| Formula | Symmetry | Theory | Magnetic moment per atom [μ_B/atom] |
|---|---|---|---|
| Mg₂MnP₂O₈ | P2₁/c | r²SCAN+U | 0.0 |
| wolframite-type MnMoO4 | P2/c | r²SCAN | 0.0 |